Simulation summary

| formula | symmetry | method | position of the lowest unoccupied 4f level (r2SCAN+U) [eV] | top of the occupied 4f states (r2SCAN+U) [eV] |
|---|---|---|---|---|
| CsEuF3 | Pm-3m | r²SCAN+U, with Eu²⁺ and U = 5 eV | 15.2 | 4.8 |